Simulation summary

C₉H₁₃NO₂S [P2₁] | HSE06 | calculated band-gap energy 5.03 eV
OTa₆ [C2/m] | r2SCAN | nearest-neighbour Ta–O distance 2.06 Å
Sc2Ni4Pd2B [P4/mmm] | r2SCAN | E_form -0.59 eV/atom
Li3Sc3TiS8 [R-3m] | r2SCAN shifted to the HSE06 gap | ordinary refractive index at 589 nm 3.25 | refractive index at 589 nm for light polarized along c 2.72
AlBa₂S₅Sc [Cmc2₁] | r2SCAN+rVV10 | calculated hydrostatic deformation potential of the lowest direct gap (dE/d ln V) 1.05 eV | modulus of hydrostatic compression 49.1 GPa
BiO₈Pa₂Tl [I-4] | r2SCAN shifted to the HSE06 gap | calculated absorption onset relative to the band gap 1.06 eV | lowest photon energy with direct absorption coefficient α_dir ≥ 10 μm⁻¹ 3.80 eV | direct absorption coefficient at 589 nm 0.00 per μm | ideal solar cell efficiency for a 0.5 μm thick absorber with direct absorption only 0.7 %
CaHfIr [P4/nmm] | r2SCAN | nearest-neighbour Hf–Ir distance 2.65 Å | nearest-neighbour Ca–Ir distance 3.18 Å
Al₃CrGe₂Hf₃ [P-62m] | r2SCAN | density of states at the Fermi level 0.68 per eV per atom